DFT results

hybrid DFT (HSE06) predicts that the (110) surface of Sc4ZrRh5 (P4/mmm) (4.5 Å film) (remark: doubtful) has a D(E) averaged from about 0.2 eV below to about 0.2 eV above EF of 0.458 states/eV per atom.